1. Sn₃CSi₁₂ [Fmm2]: DFT (r2SCAN) (remark: doubtful) hole mass (harmonic mean over directions) 0.235 m_e
2. Tl₂KF₇ [Cmmm]: DFT (r2SCAN) volume 16.5 Å³/atom
3. Tl₃SeF [P2₁/m], (010) surface, 4.2 Å film: AM05 ionization energy 3.95 eV
4. PtMo₂Ti₃ [P4/mmm], (110) surface, 8.9 Å film: DFT (LDA) density of states within about 0.2 eV of the Fermi level 1.099 states/eV per atom